Calculated properties

| crystal | case | theory | absolute frequency of the imaginary mode [1/cm] | length of the additional Ta-H bond between the two reactants [Å] | Mayer bond order (MBO) of the additional Ta–H bond linking the reactants | Σq_Hirshfeld (atoms of reactant 1) [e] |
|---|---|---|---|---|---|---|
| transition state of the gas-phase protolysis TaH3Cp2 + HCl → TaH2Cp2Cl + H2 | singlet-state reaction | ωB97X-D3(BJ) | 506 | 2.55 | 0.14 | 0.49 |